Crystal, Symmetry, Case, Functional, Remark, Result
bare Co(0001) surface, -, "C atom (bonded to H, 2 C and Pt, and to Co of the surface; one of 2 alike) of intact adsorbed Pt(MeCp)Me3, coverage 1.19 per nm²", RPBE ΔSCF on r²SCAN+rVV10 geometries, "not checked against measurements; at best metastable, as a reacted form is lower", "core-level C 1s binding-energy shift (relative to C bonded to H, 2 C and Pt in gaseous Pt(MeCp)Me3, a mean over 2 such atoms, after adding the adsorbate-free surface's work function) -0.75 eV"
CsCl-type RhAl(110) / N-terminated rock-salt TaN(111) (7 atomic planes) / CsCl-type RhAl(110) junction, -, "listed from the bottom up, matched at 8:12:8 surface cells, strained by up to 2.9%, each crystal's close-packed rows turned from the last one's by 7° then 7°", RPBE, the same calculation in r2SCAN missed its lab check; an idealized interface; a layer is distorted or partly rebuilt; counted to the lower form of the bare face, work of adhesion (between the lower RhAl and the TaN) 0.94 J/m²; work of adhesion (between the TaN and the upper RhAl) 0.88 J/m²
HfZrO4, Pc, "N on O's site, on the O site with 2 Hf + 2 Zr neighbours at a mean 2.19 Å, net spin 1 μB at charge 0 and 0 μB at charge -1, in a metastable form at charge 0", HSE06 + one-dimensional multiphonon theory, "one charge is never the lowest (negative U); the host also self-traps holes; from an extrapolated curve; near or past the s-wave limit, so it only shows fast capture; depends on where the coupling is taken; such values missed their lab check badly, and real capture can be far faster", direct multiphonon capture cross-section at 300 K (hole capture at charge -1) 2.2e-14 cm²; direct multiphonon capture cross-section at 150 K (hole capture at charge -1) 3.4e-14 cm²; direct multiphonon capture cross-section at 450 K (hole capture at charge -1) 1.8e-14 cm²; direct multiphonon capture coefficient at 300 K (hole capture at charge -1) 1.6e-07 cm³/s; activation energy of the capture cross-section near 300 K (hole capture at charge -1) -0.01 eV
a parallel bilayer of CdI2-type CaCl2 sliding from AbC AbC to AbC BcA stacking, -, "sites lettered from the bottom, anions in capitals", rev-vdW-DF2, not checked against measurements; this method probably binds layers somewhat too strongly, interlayer binding energy (in AbC BcA stacking) 10.29 meV/Å²; sliding barrier (out of AbC BcA stacking) 21.27 meV per unit cell; sliding barrier per area (out of AbC BcA stacking) 1.479 meV/Å²; sliding barrier (out of AbC AbC stacking) 10.01 meV per unit cell
amorphous oxide of In and Zn in the atomic ratio 1:3, -, "O atom (bonded to 4 Zn; 3.49 Å from the defect) at interstitial H (charge -1; as a hydroxyl; nearest metals Zn at 2.5 Å, Zn at 2.6 Å, Zn at 2.7 Å, Zn at 2.7 Å and In at 2.9 Å)", r2SCAN, "not checked against measurements; a learned potential made the glass; it may ionize in a larger cell; metals trap two of the electrons, and in HSE06 such forms are almost never as stable as charge +1; includes a lasting rearrangement of the glass; without the cell's charged background, about 0.2 eV higher per unit of positive charge; with the core hole its sign may differ", initial-state O 1s binding-energy shift (relative to its element's mean in the defect-free film) -0.01 eV; initial-state O 1s binding-energy shift (relative to the same atom without the defect) -0.22 eV
amorphous In-Ga-Zn oxide (In:Ga:Zn = 3:1:1), -, "In atom (bonded to 5 O at 2.08 to 2.22 Å), defect-free, quenched sample 5", LAK on r²SCAN geometries, "such values missed their lab check, which had only other elements; a learned potential made the glass", quadrupole coupling C_Q of ¹¹⁵In 360 MHz
Al2MgO4 spinel, Fd-3m, "Cd at the Mg position (Cd_Mg), with the pure elements as reservoirs", r²SCAN with HSE06 band edges, not checked against measurements, formation energy with Fermi level in mid gap 4.09 eV; most stable charge with Fermi level in mid gap 0.00 e
β-ZrF4(100) with one additional formula unit of ZrF4, -, "reaction Zr(OH)* + 3 F* → ZrF3(OH)(g) at the added Zr atom (originally bonded to 6 F), 1.54 nm² cell", HSE06-D3(BJ)//r²SCAN+rVV10, not checked against measurements, desorption energy of the etch product 1.79 eV
NTa, P-6m2, Sb at the N position (Sb_N), r2SCAN, not checked against measurements, solution energy (against bulk Sb and N2) 11.37 eV
"amorphous HfO2 surface with 6.7 nm⁻² OH, modified by OH→F replacement at 6.7 nm⁻²", -, "recoil ejection of HfF from the surface, kick along the outward normal to the group HfF as a whole, which has 2 Hf-O and 3 Hf-F bonds to the surface and whose Hf lies 1.90 Å below the highest atom, 1.19 nm² cell at 0 K, one trajectory after a recoil of 16.91 eV, the departing fragment being the kicked atoms with any ligands that hung on them, less any that have broken away", r²SCAN molecular dynamics, a learned potential made the glass, kinetic energy of the departing fragment along the normal (at 173.86 fs) 1.53 eV; kinetic energy of the departing fragment along the normal (at 222.71 fs) 0.88 eV
pristine rutile TiO2(110), -, "ligand transfer O* + Hacnac → O-H* + acnac* (acnac = 4-iminopent-2-en-2-olate), which hands acnac to a top Ti atom (originally bonded to 5 O), 1.15 nm² cell", rev-vdW-DF2//r²SCAN+rVV10, not checked against measurements; sensitive to the slab's thickness, activation barrier (from the adsorbed state) 0.60 eV; transition-state energy (relative to the separated reactants) -1.19 eV; reverse barrier 0.23 eV
CF2 on AlN(10-10) capped by one F per surface Al and one H per surface N, -, "coverage 1.08 per nm², intact", rev-vdW-DF2//r²SCAN+rVV10, "not checked against measurements; at best metastable, as a reacted form is lower in r2SCAN+rVV10", adsorption energy (negative if bound) -0.35 eV
O-O bond scission in adsorbed O2 to give 2 O* on Ru(0001) precovered by 5.9 Cl nm⁻², -, 1.02 nm² cell, rev-vdW-DF2, this method missed its lab check on clean surfaces' barriers, activation barrier from the adsorbed reactant 0.03 eV; reverse activation barrier from the separately adsorbed products 3.36 eV
sapphire (Al2O3), -, "La at the Al position paired with an O vacancy (La_Al–V_O), charge +1, spin 1/2, about C1 symmetry", DD-PBE0 on HSE06 geometries, -, net spin on all the Al atoms 0.50 electrons; net spin on all the La atoms 0.22 electrons; net spin on all the O atoms 0.28 electrons
TiSi2, Fddd, "free-standing 1.28 nm diameter [001] nanowire, with a the shortest axis and c the longest, 78 atoms per repeat, as Ti26Si52", RPBE on rescaled r²SCAN geometries, partly reconstructed from the ideal cut; functionals differ widely on its moments, largest atomic magnetic moment 0.38 μB; lowest atomic magnetic moment (negative if opposed to the largest) -0.34 μB; net sum of the atomic magnetic moments (per 78-atom cell) 0.06 μB
amorphous oxide with a metal composition of In:Ga:Zn = 1:3:6, -, "Zn atom (bonded to 4 O; 3.84 Å from the defect) at an O vacancy (charge 0; the missing O was bonded to 1 In, 1 Ga and 2 Zn; nearest metals In at 1.6 Å, Ga at 1.9 Å, Zn at 2.1 Å, Zn at 2.1 Å and Zn at 3.5 Å)", r2SCAN, such values missed their lab check; a learned potential made the glass, quadrupole coupling C_Q of ⁶⁷Zn 17.0 MHz; field-gradient asymmetry η 0.57
defect complex of an oxygen vacancy and an added hydrogen atom near the a-Al2O3/a-SiO2 heterointerface, -, 1.7 Å into the amorphous SiO2 from interface 1, HSE06, one site in one model; a metastable level; this method missed its lab check, transition level above valence band of amorphous Al2O3 (0/-1) 3.85 eV
aqueous-phase rupture of the Si–O linkage by the HF2⁻ ion in gallium silicate modeled as the cluster SiF3-OGa(OH)2(H2O), -, "3 further explicit waters, etchant at 1 mol/L, an alternative to the lowest path found, associative path", ωB97M-V/C-PCM//B3LYP-D4, "this method missed its lab check; the metal has fewer neighbors than in many solids, so may react far more easily than its film; the metal may hold too few waters; forms with a further bridge, which can be much lower, were left out", Gibbs energy barrier at 25 °C (largest rise from the reactants or any minimum reached first) 54.7 kJ/mol
gas-phase abstraction Ni(Me-amd)2 + H → Ni(CH3NC(CH3)NCH2)(Me-amd) + H2, -, "Me-amd: N,N'-dimethylacetamidinate", ωB97M-V//ωB97X-D3(BJ), this method missed its lab check on transition metals' reaction enthalpies; spin-contaminated, reaction enthalpy at 298 K -89.2 kJ/mol; Gibbs energy of reaction at 100 °C and 1 bar -101.0 kJ/mol; Gibbs energy of reaction at 200 °C and 1 bar -104.6 kJ/mol; Gibbs energy of reaction at 300 °C and 1 bar -108.4 kJ/mol; Gibbs energy of reaction at 400 °C and 1 bar -112.2 kJ/mol
the reaction 22/5 Ti5Si3(s) + Si2H6(g) → 19/5 Ti5Si4(s) + 3 TiH2(s), -, -, rev-vdW-DF2, not checked against measurements, electronic reaction energy -5.29 eV; reaction free energy with each gas at 1 bar (200 °C) -3.89 eV; reaction free energy with each gas at 1 bar (300 °C) -3.62 eV; reaction free energy with each gas at 1 bar (400 °C) -3.34 eV
N on O's site near the interface of amorphous Al2O3 on amorphous InGaZnO4, -, "6.6 Å into the amorphous InGaZnO4 from interface 2, at a site bonded to 2 Ga + 1 In + 1 Zn", r2SCAN, one site in one model; shallow levels aren't counted; includes a wider rearrangement of the stack; a more oxidized form may be more stable, stable charge with the Fermi level at the VBM of amorphous InGaZnO4 5 e; stable charge with the Fermi level at the CBM of amorphous InGaZnO4 -1 e
bilayer of SnSSe (S-Sn-Se from the bottom) on SnSSe (Se-Sn-S from the bottom) in AcB BcA stacking, -, "sites lettered from the bottom, anions in capitals", HSE06-D3(BJ) on r²SCAN+rVV10 geometries, "not checked against measurements; sensitive to the layer spacing, which this method didn't relax", energy relative to AcB CaB stacking 125.82 meV per unit cell
clean (110)-oriented InP surface, -, "surface In atom (bonded to 3 P, and to Cl of the adsorbate; 0.2 Å below the adsorbate-free surface's top heavy atom) beside reacted SiH2Cl2 (split into ClH2Si (on P) and Cl (on In)), coverage 0.68 per nm²", PBEsol ΔSCF on r²SCAN+rVV10 geometries, "its lab check passed, but had no case like this; its calibration, in a metal, may not carry over; other products may be lower", "core-level In 3d5/2 binding energy (from the vacuum level of the adsorbate-free surface, calibrated to one measured line) 449.20 eV"
nitrogen adatom on platinum (100), -, -, r²SCAN+rVV10, -, distance to the nearest Pt atom (at the easiest hop's saddle) 1.85 Å; height above the clean surface's outermost atom (at the easiest hop's saddle) 1.16 Å; Bader charge (at the easiest hop's saddle) -0.57 e; magnitude of its Hirshfeld spin moment (at the easiest hop's saddle) 0.00 μB
zincite (OZn), -, "Na at the Zn position paired with S at the O position (Na_Zn–S_O), charge +1", r2SCAN, such values missed their lab check, initial-state O 1s binding-energy shift from the perfect crystal (one atom 1.5 Å from the defect's centre) 1.52 eV; initial-state O 1s binding-energy shift from the perfect crystal (mean over 2 atoms 2.4 Å from the defect's centre) -0.62 eV; initial-state O 1s binding-energy shift from the perfect crystal (one atom 3.4 Å from the defect's centre) 0.19 eV; initial-state O 1s binding-energy shift from the perfect crystal (one atom 3.7 Å from the defect's centre) 0.74 eV; initial-state O 1s binding-energy shift from the perfect crystal (one atom 3.8 Å from the defect's centre) 0.71 eV; initial-state O 1s binding-energy shift from the perfect crystal (one atom 3.9 Å from the defect's centre) 0.37 eV
periclase (MgO), -, "N at the O position paired with interstitial H (N_O–H_i), charge +1, Cs but nearly C3v symmetry, local vibrational mode: the highest of 3, mainly a stretch of N-H", r2SCAN, -, harmonic wavenumber 3310 cm-1; harmonic wavenumber (D in place of the defect's H) 2421 cm-1; harmonic wavenumber (¹⁵N in place of ¹⁴N at the defect's N) 3303 cm-1
reaction Ir(MeCp)(chd)* → Ir(cyclo[CH2CHCHCHCHCH])(MeCp)* + H* on Ir(211) precovered with 1.6 (MeCp) per nm², -, "1.82 nm² cell, chd: 1,3-cyclohexadiene", RPBE//rev-vdW-DF2, the clean surface's value is doubtful; it binds differently on the clean surface, "energy of the transition state less that on the clean surface, both relative to the gas 3.23 eV"
amorphous oxide with a metal composition of In:Ga:Zn = 3:1:2, -, "random O atom, defect-free", LAK with a full core hole on r²SCAN geometries, such values missed their lab check; a learned potential made the glass, "centroid of the O K-edge absorption (over 528 to 548 eV, with 1 eV broadening, calibrated to ZnO's measured peak, mean over 56 sites) 538.41 eV; centroid of the O K-edge absorption (over 528 to 548 eV, with 1 eV broadening, calibrated to ZnO's measured peak, lowest of 56 sites) 538.06 eV; centroid of the O K-edge absorption (over 528 to 548 eV, with 1 eV broadening, calibrated to ZnO's measured peak, highest of 56 sites) 539.01 eV; scatter (1σ) of the centroid of the O K-edge absorption (over 56 sites) 0.22 eV; centroid of the O K-edge absorption (over 528 to 548 eV, with 1 eV broadening, calibrated to ZnO's measured peak, mean over the 3 sites where it's bonded to 2 In and 1 Ga) 538.32 eV; centroid of the O K-edge absorption (over 528 to 548 eV, with 1 eV broadening, calibrated to ZnO's measured peak, mean over the 4 sites where it's bonded to 2 In, 1 Ga and 1 Zn) 538.48 eV"
Si-site Cl at the coincidence heterointerface of NiSi2(111) and cubic (3C) SiC(111) with both surfaces terminated by Si, -, "substituting on the most open Si site, one solute atom per 1.13 nm², matched at 9:13 surface cells, rotated by 13.9°, SiC strained by 2.9% and 2.9%", r2SCAN, "not checked against measurements; an idealized interface, with no sites tried inside the SiC", segregation energy from a substitutional site in bulk NiSi2 (negative if bound) -1.78 eV
germanium vacancy close to the Ge(001)/Al2O3 interface, -, "3.3 Å into the Ge from interface 1, the upper (001) face of Ge against Al2O3, at a site bonded to 4 Ge", HSE06, one site in one model; one charge is only metastable; not converged with the cell's size; this method missed its lab check, transition level above valence band of Ge (-2/-3) 0.72 eV; transition level below conduction band of Ge (-2/-3) -0.05 eV; transition level above valence band of amorphous Al2O3 (-2/-3) 3.00 eV; transition level below conduction band of amorphous Al2O3 (-2/-3) 2.44 eV; transition level above valence band of Ge (-3/-4) 0.99 eV; transition level below conduction band of Ge (-3/-4) -0.32 eV
clean m-ZrO2(-111), -, "surface Zr atom (bonded to 6 O, and to O of the adsorbate; 1.1 Å below the adsorbate-free surface's top heavy atom) beside reacted SOCl2 (split into ClOS (on O and Zr) and Cl (on Zr)), coverage 0.75 per nm²", PBEsol ΔSCF on r²SCAN+rVV10 geometries, "its lab check passed, but had no case like this; other products may be lower; less sure for a transition metal in a compound", core-level Zr 3d5/2 binding-energy shift (relative to the substrate's own line) 0.19 eV
amorphous oxide with a metal composition of In:Ga:Zn = 5:1:6, -, "O atom (bonded to 2 In and 2 Zn; 3.21 Å from the defect) at interstitial H (charge +1; as a hydroxyl; nearest metals Zn at 2.5 Å, Zn at 2.5 Å, Zn at 2.5 Å, Zn at 2.6 Å and Zn at 2.8 Å)", LAK on r²SCAN geometries, "such values missed their lab check; a learned potential made the glass; includes a lasting rearrangement of the glass; the sign means little, as η is near 1", quadrupole coupling C_Q of ¹⁷O 1.38 MHz